Relaxed structures from a DFT study of the aqueous equilibrium [Cu(C5H7O2)(H2O)] + C5H7O2⁻ ⇌ [Cu(C5H7O2)2]⁻ + H2O; ligand, in any protonation state: acetylacetonate

They can include metastable forms and fragments. Learned potentials proposed many of the starting structures.

A dissolved species (10 C, 1 Cu, 14 H and 4 O atoms, charge -1, singlet), relaxed in B3LYP-D4 in a continuum of water:
29
pbc="F F F"
Cu -0.401 -0.085 0.237
C 3.32 2.091 0.246
C 2.198 1.187 -0.212
O 1.217 1.067 0.597
C 2.31 0.555 -1.469
C 1.38 -0.318 -2.074
C 1.704 -0.891 -3.434
O 0.262 -0.679 -1.571
H 2.92 3.102 0.429
H 4.14 2.153 -0.481
H 3.715 1.721 1.207
H 3.218 0.762 -2.036
H 1.695 -1.993 -3.374
H 2.678 -0.558 -3.815
H 0.916 -0.601 -4.148
C -1.51 1.125 3.181
C -1.49 -0.282 2.607
O -0.977 -1.192 3.302
C -2.094 -0.468 1.306
C -2.383 -1.739 0.677
C -3.236 -1.708 -0.58
O -2.004 -2.858 1.101
H -2.162 1.13 4.071
H -0.498 1.401 3.514
H -1.877 1.875 2.467
H -2.673 0.382 0.932
H -4.19 -2.221 -0.369
H -3.449 -0.689 -0.93
H -2.731 -2.27 -1.381

A dissolved species (10 C, 1 Cu, 14 H and 4 O atoms, charge -1, singlet), relaxed in B3LYP-D4 in a continuum of water:
29
pbc="F F F"
Cu -0.078 -0.076 0.583
C -0.871 2.954 -2.372
C -0.875 1.617 -1.668
O -0.242 1.573 -0.559
C -1.558 0.538 -2.269
C -1.678 -0.779 -1.775
C -2.453 -1.789 -2.59
O -1.181 -1.211 -0.681
H 0.17 3.254 -2.576
H -1.434 2.94 -3.314
H -1.302 3.718 -1.703
H -2.047 0.745 -3.22
H -1.792 -2.633 -2.846
H -3.274 -2.197 -1.978
H -2.867 -1.362 -3.513
C 1.996 -2.607 1.433
C 0.866 -1.974 2.217
O 0.01 -2.727 2.741
C 0.777 -0.536 2.379
C 1.833 0.429 2.172
C 1.575 1.842 2.671
O 2.956 0.188 1.658
H 2.917 -2.575 2.04
H 1.749 -3.655 1.214
H 2.209 -2.066 0.501
H -0.018 -0.217 3.062
H 2.264 2.047 3.508
H 0.543 1.997 3.014
H 1.807 2.563 1.872

A dissolved species (10 C, 1 Cu, 14 H and 4 O atoms, charge -1, singlet), relaxed in B3LYP-D4 in a continuum of water:
29
pbc="F F F"
Cu 0.039 0.564 -0.11
C -0.814 1.05 -3.373
C -0.653 2.044 -2.243
O -1.57 2.878 -2.048
C 0.536 2.054 -1.414
C 1.807 1.431 -1.711
C 2.983 1.821 -0.829
O 2.028 0.634 -2.658
H -0.164 1.351 -4.212
H -0.509 0.036 -3.081
H -1.858 1.048 -3.715
H 0.584 2.901 -0.72
H 3.493 0.913 -0.473
H 3.707 2.385 -1.442
H 2.691 2.437 0.032
C -3.346 -1.582 1.499
C -1.922 -1.128 1.274
O -1.761 -0.221 0.391
C -0.895 -1.724 2.038
C 0.486 -1.442 1.979
C 1.42 -2.2 2.894
O 1.04 -0.587 1.206
H -3.957 -0.72 1.818
H -3.768 -1.94 0.545
H -3.426 -2.378 2.251
H -1.203 -2.486 2.753
H 1.97 -1.483 3.526
H 0.895 -2.919 3.536
H 2.169 -2.735 2.287

A dissolved species (10 C, 1 Cu, 16 H and 5 O atoms, charge -1, singlet), relaxed in B3LYP-D4 in a continuum of water:
32
pbc="F F F"
Cu -1.704 0.967 0.793
C 2.147 0.733 0.463
C 1.163 0.113 1.437
O 0.344 0.895 2.007
C 1.219 -1.293 1.63
C 0.397 -2.077 2.466
C 0.704 -3.558 2.576
O -0.592 -1.658 3.156
H 1.585 1.145 -0.391
H 2.667 1.575 0.948
H 2.887 0.015 0.084
H 2.006 -1.824 1.093
H -0.184 -4.138 2.271
H 1.563 -3.866 1.965
H 0.905 -3.81 3.631
C -0.117 -1.131 -2.773
C -0.683 -0.053 -1.872
O -1.21 -0.443 -0.787
C -0.566 1.297 -2.293
C -0.948 2.455 -1.589
C -0.718 3.802 -2.237
O -1.473 2.494 -0.421
H -0.883 -1.901 -2.955
H 0.246 -0.741 -3.733
H 0.72 -1.624 -2.249
H -0.109 1.459 -3.269
H -0.29 3.721 -3.245
H -0.04 4.399 -1.604
H -1.673 4.35 -2.292
O -2.459 -0.038 2.369
H -1.708 -0.644 2.674
H -3.198 -0.624 2.145

A dissolved species with 12 outer waters (10 C, 1 Cu, 38 H and 16 O atoms, charge -1, singlet), relaxed in B3LYP-D4 in a continuum of water:
65
pbc="F F F"
Cu -0.235 1.232 -1.5
C 3.351 3.482 -0.763
C 2.354 2.607 -1.478
O 1.308 2.286 -0.797
C 2.623 2.201 -2.794
C 1.802 1.421 -3.639
C 2.287 1.103 -5.031
O 0.65 0.964 -3.328
H 2.866 4.434 -0.491
H 4.24 3.689 -1.371
H 3.654 2.996 0.179
H 3.57 2.536 -3.217
H 2.298 0.01 -5.169
H 3.287 1.507 -5.233
H 1.574 1.513 -5.764
C -2.494 2.146 0.77
C -1.977 0.829 0.241
O -1.492 0.008 1.084
C -2.133 0.556 -1.159
C -2.106 -0.753 -1.778
C -2.379 -0.831 -3.262
O -1.887 -1.824 -1.166
H -3.418 1.938 1.337
H -1.769 2.585 1.469
H -2.724 2.862 -0.029
H -2.65 1.327 -1.737
H -3.195 -1.55 -3.436
H -2.637 0.139 -3.701
H -1.482 -1.226 -3.766
O -0.152 -1.086 4.672
H 0.247 -1.829 4.157
H 0.051 -0.281 4.135
O 0.728 3.598 1.615
H 0.488 2.842 2.186
H 0.946 3.174 0.756
O -2.573 -1.368 3.207
H -2.298 -0.745 2.498
H -1.816 -1.341 3.832
O 0.808 -3.103 3.057
H 0.092 -3.755 3.036
H 0.734 -2.618 2.194
O 2.334 0.454 1.211
H 1.839 -0.365 0.966
H 2.03 1.113 0.557
O 0.343 -3.424 -1.365
H 0.069 -4.145 -0.751
H -0.492 -2.935 -1.529
O 0.847 -0.902 7.22
H 1.808 -0.807 7.14
H 0.523 -0.967 6.288
O 0.25 1.06 2.96
H -0.454 0.747 2.343
H 1.079 0.841 2.473
O -0.629 -5.207 0.566
H 0.03 -5.285 1.273
H -1.277 -4.53 0.89
O 0.662 -1.64 0.765
H 0.633 -2.23 -0.023
H -0.185 -1.131 0.76
O -1.294 2.001 -5.076
H -0.808 2.734 -5.481
H -0.638 1.579 -4.479
O -2.469 -3.273 1.133
H -2.274 -2.649 0.4
H -2.468 -2.714 1.942

A dissolved species with 12 outer waters (10 C, 1 Cu, 40 H and 17 O atoms, charge -1, singlet), relaxed in B3LYP-D4 in a continuum of water:
68
pbc="F F F"
Cu 0.187 1.11 -0.214
C 4.145 -0.511 -0.651
C 2.914 0.068 -0.003
O 1.96 0.389 -0.794
C 2.885 0.183 1.404
C 1.827 0.645 2.203
C 1.962 0.602 3.702
O 0.717 1.116 1.754
H 3.906 -1.515 -1.038
H 4.985 -0.596 0.05
H 4.438 0.109 -1.513
H 3.776 -0.156 1.931
H 1.167 -0.042 4.114
H 2.939 0.222 4.027
H 1.803 1.611 4.114
C -3.129 -0.041 -0.161
C -2.565 1.342 0.022
O -2.968 2.026 0.997
C -1.581 1.903 -0.883
C -1.205 1.417 -2.175
C -0.391 2.332 -3.065
O -1.576 0.299 -2.677
H -2.328 -0.791 -0.187
H -3.823 -0.267 0.658
H -3.657 -0.104 -1.125
H -1.361 2.959 -0.698
H 0.498 1.8 -3.436
H -0.079 3.251 -2.554
H -1.003 2.596 -3.943
O -0.633 -2.058 -1.7
H -1.113 -1.243 -1.978
H 0.257 -1.93 -2.095
O -0.148 -4.832 -2.136
H 0.807 -4.594 -2.097
H -0.583 -3.965 -2.017
O -1.989 4.574 1.514
H -2.349 3.685 1.29
H -1.107 4.372 1.901
O -1.571 0.947 3.197
H -0.708 1.018 2.712
H -2.217 1.331 2.569
O 2.466 -3.505 0.808
H 2.344 -4.374 1.218
H 1.599 -3.038 0.934
O 0.45 3.815 2.692
H 0.046 3.615 3.566
H 0.567 2.929 2.292
O 1.812 -1.309 -2.961
H 1.891 -0.583 -2.299
H 1.211 -0.989 -3.674
O 0.156 -2.128 0.928
H -0.578 -2.036 1.577
H -0.237 -2.071 0.027
O -0.895 2.927 4.995
H -1.238 2.192 4.43
H -1.671 3.469 5.2
O -0.131 -0.553 -4.803
H -0.534 -1.382 -5.1
H -0.725 -0.222 -4.079
O -1.858 -1.76 2.8
H -1.676 -2.215 3.635
H -1.793 -0.796 3.014
O -4.037 0.023 -3.89
H -3.181 0.112 -3.413
H -4.366 -0.851 -3.634
O 2.482 -3.851 -1.961
H 2.288 -2.964 -2.334
H 2.519 -3.714 -0.986
